{"formula": "hexagonal TiB₂", "xc": "SCAN", "average DOS within approximately ±0.4 eV of the Fermi level [states/eV per atom]": 0.138}
{"formula": "calcium gold zinc antimonide Ca₃Au₂Zn₂Sb₄", "sg": "P-3m1, trigonal", "xc": "HSE12s", "average DOS within approximately ±0.4 eV of the Fermi level [states/eV per atom]": 0.094}